When Co4NiAg3 (space group #65) is calculated with PET-OMat-S (machine-learned potential), the shear modulus (Hill average) is 41.52 GPa, the Young's modulus (Hill average) is 113.2 GPa, the highest zone-centre vibration of the computed cell is 242.3 cm⁻¹, the Poisson's ratio (Hill average) is 0.364, the longitudinal speed of sound in a polycrystal is 4.525 km/s and the transverse speed of sound in a polycrystal is 2.093 km/s.

We ran HSEsol on a (001) film of TaNb11 (about 15 Å thick, with Cr for the outermost Nb) and found that its net magnetic moment is 0.54 μB per atom.

We ran optB88-vdW on IrCu3 (10-10) (space group #194) (slab thickness = 4.5 Å) (remark: doubtful: it includes the strain energy of another functional's geometry) and found that its surface energy is 1.49 J/m².

We ran HSE12s on ordered ZnS0.5Se0.5 (space group #122) and found that its volume is 21.5 Å³ per atom.